Simulation summary

formula; space group; system; method; remark; result
Mg6HfO8; Fm-3m; -; PET-OMat-S (machine-learned potential); without LO-TO splitting; maximum zone-center phonon frequency (no LO-TO splitting) 671 cm^-1
RbNaZnS2; C2/c; +1.8% shear deformation between [010] and [100]; RS-DDH+SOC; -; computed band gap 4.23 eV
Cu3AsSe4; P-43m; -; DFT (PBEsol); without LO-TO splitting; maximum zone-center phonon frequency (no LO-TO splitting) 218 cm^-1
LuInSe2; R-3m; -; DFT (PBEsol); -; me* 0.54 m₀
KNaBa2Br6; R3; -; optPBE-vdW; -; computed band gap 4.42 eV
W5Cu; Cmmm; keeping the W5Ag lattice; DFT (r2SCAN); -; "mean nearest-neighbour (NN) spacing 2.733 Å; ⟨d⟩ from the Cu site to its 14 NNs 2.945 Å"
La4O2Te3S; Cm; -; DFT (PBEsol); -; me* 0.55 m₀
Pb2CuAuO4; P4/mmm; -; DFT (r2SCAN); -; "volumetric mass density 9.987 g cm⁻³; mean nearest-neighbour (NN) spacing 2.103 Å; cell length a 3.738 Å; unit-cell parameter c 8.794 Å; ⟨d⟩ from the Pb site to its 8 NNs 2.670 Å"
GePbS4; I-4; -; hybrid DFT (HSE06); -; E_f -0.17 eV per atom
TaReS3Te; P3m1; -; r²SCAN+D3(BJ); -; volume 19.7 Å³ per atom
NbVMo2; Fm-3m; -; DFT (r2SCAN); -; "cell length a 6.287 Å; volumetric mass density 8.972 g cm⁻³; mean nearest-neighbour (NN) spacing 2.723 Å"
K4H3F; I4/mmm; at 1.5 GPa; r²SCAN+D3(BJ); -; static k value 5.8